DFT results

RPBE//r2SCAN+rVV10 predicts that the reaction Ga(CH3)2* → GaCH3* + CH3(g) (desorption of a radical) at a surface As atom on otherwise adsorbate-free GaAs(110) surface (in-plane supercell area 1.35 nm²) (remark: not checked against measurements; includes a rearrangement of the surface) has a desorption energy, ΔE_des of 1.99 eV.